| formula | space group | case | method | N(E) within ~0.2 eV of E_F [states/eV per atom] |
|---|---|---|---|---|
| titanium aluminide (TiAl) | P-6m2, #187 | (11-20) face, 5.8 Å film | DFT-PBE | 0.710 |